Compound, Space group, Case, Theory, Elastic constant C33 [GPa], Elastic constant C44 [GPa], ν_VRH, Polycrystalline longitudinal sound velocity [km s⁻¹], Isotropic aggregate V_S [km s⁻¹], Debye temperature Θ_D from the average sound velocity [K]
trigonal MgRh2Sn2Y, P-3m1, -, DFT (r2SCAN), 123.2, 47.83, 0.304, 4.515, 2.398, 293.6
tetragonal Au4MnNb5, P4/mmm, -, DFT (PBEsol), 269.0, 61.59, 0.382, 4.503, 1.968, 260.3
trigonal C2Lu3, P-3m1, in the Sc3C2 lattice, DFT (r2SCAN), 156.3, 20.69, 0.316, 3.937, 2.043, 266.6
tetragonal BiCd2PRb2, P4mm, -, DFT (r2SCAN), 32.91, 9.36, 0.263, 2.735, 1.551, 161.9